{"formula": "wurtzite aluminum nitride", "sg": "P63mc, #186", "case": "complex of a sulfur dopant on a nitrogen site and a boron dopant on an aluminum site (S_N–B_Al), charge 0, spin 1/2, about Cs symmetry, nucleus: Al with 4 N at 1.87 to 1.93 Å, 3.09 Å from the atom with the most spin, mean of 2 alike", "xc": "PBEsol on HSE06 geometries", "remark": "this charge is never the stable one; the isotropic part lacks core polarization", "²⁷Al isotropic hyperfine coupling constant [MHz]": 20.0, "²⁷Al dipolar hyperfine coupling b (A∥ = a_iso + 2b) [MHz]": 1.21}